Calculated properties

| crystal | case | theory | remark | optical permittivity along a | optical permittivity along b | optical permittivity along c |
|---|---|---|---|---|---|---|
| CaTiO3-based perovskite alloy with 1 Nd on the Ca sublattice and 1 Al on the Ti sublattice per 8 formula units | single SQS, zero stress, space group P1, pseudocubic axes with a ≤ b ≤ c | PBEsol on r2SCAN+rVV10 geometries | this method missed its lab check | 5.92 | 5.96 | 5.89 |
| rutile TiO2 with 1 Be for Ti and 1 W for Ti in 16 formula units | lowest arrangement found, stress-free, space group P1, the ideal rutile cell's axes a ≤ b | LDA | the same calculation in PBEsol on the r2SCAN+rVV10 structure missed its lab check; the rutile cell is partly reconstructed; the rutile cell can't hold a distortion that may lower it | 6.88 | 6.97 | 7.89 |
| SrZrO3-based perovskite alloy with 1 Na on the Sr sublattice and 1 F on the O sublattice per 8 formula units | lowest-energy configuration found, zero stress, space group Pm, pseudocubic axes with a ≤ b ≤ c | LDA | the same calculation in PBEsol on the r2SCAN+rVV10 structure missed its lab check | 4.61 | 4.58 | 4.43 |
| BaZrO3 (perovskite) with vacancy concentrations of 1/8 V_Ba and 1/8 V_O per formula unit | energetically lowest arrangement found, zero-stress geometry, Amm2, pseudocubic a ≤ b ≤ c (a shortest, c longest) | GGA-PBEsol | the same calculation in PBEsol on the r2SCAN+rVV10 structure missed its lab check | 4.80 | 4.80 | 4.72 |